Calculated properties

| Crystal | Space group | System | Method | Remark | Result |
|---|---|---|---|---|---|
| MgCdO2 | Pmmn | - | DFT (PBEsol) | - | G$_{VRH}$ 71.23 GPa; aggregate Young's modulus Y (VRH) 184.3 GPa; total energy with respect to the R$\bar{3}$m structure 10.03 meV per atom; polycrystalline Poisson's ratio ν (Hill average) 0.294; longitudinal wave velocity of the polycrystalline aggregate 6.254 km/s |
| Ba2AlTaO6 | Fm-3m | - | DFT (PBEsol) | without LO-TO splitting | highest Γ-point phonon frequency 782 cm^-1 |
| BaCaPH | #186 | - | DFT (PBEsol) | - | average volume per atom 25.6 Å^3/atom |
| NbRu$_{4}$Zn$_{2}$Ge | #123 | - | r2SCAN meta-GGA | - | intrinsic resistivity at 300 K 18.9 μΩ·cm |
| AuNi$_{2}$In | #119 | - | LAK | - | D(E) averaged from about 0.2 eV below to about 0.2 eV above E$_{F}$ 0.560 states/eV per atom; average Fermi velocity 4.929 10⁵ m/s |
| Al$_{6}$P$_{5}$As | #156 | - | r2SCAN meta-GGA | - | unit-cell edge length a 3.893 Å; c-axis length 19.07 Å; ρ 2.598 g cm⁻³; mean nearest-neighbour (NN) spacing 2.374 Å; shortest As nearest-neighbour distance 2.414 Å; distance from arsenic to the furthest atom in its first coordination sphere 2.451 Å |
| GaAl$_{2}$P$_{3}$ | #31 | - | B1WC | - | calculated band gap 2.27 eV |
| Ti$_{2}$FeCoAl$_{8}$ | #139 | - | r2SCAN meta-GGA | - | average volume per atom 14.3 Å^3/atom |
| TiNi$_{2}$Al | #139 | - | r2SCAN meta-GGA | - | average volume per atom 12.5 Å^3/atom |
| Bi2S3 | R-3c | +0.8% uniaxial strain along [0001] | HSE06 hybrid DFT | - | average transverse strain -0.340 % |
| LuCu$_{4}$In | #216 | biaxially strained by +1.2% in the (001) plane | r²SCAN+SOC | - | average volume per atom 15.1 Å^3/atom |
| CsRb$_{2}$Cl$_{3}$ | #164 | - | DD-r²SCANH | - | calculated lowest direct bandgap 8.371 eV |
| CaB$_{2}$O$_{4}$ (calcium metaborate) | #66 | - | B3LYP | - | calculated band gap 7.49 eV |
| L21 InAu₂Ce | - | - | PBEsol+SOC | - | net magnetization 0.12 μ_B/atom |
| LiVCoAl | F-43m | +2.4% biaxial strain in the (001) plane, other dimensions held | DFT (PBEsol) | without LO-TO splitting | highest Γ-point phonon frequency 506 cm^-1 |
| Hf$_{2}$PdIn | #123 | in the unit cell of Hf$_{2}$CuIn | DFT (PBEsol) | - | intrinsic resistivity at 300 K 27.9 μΩ·cm |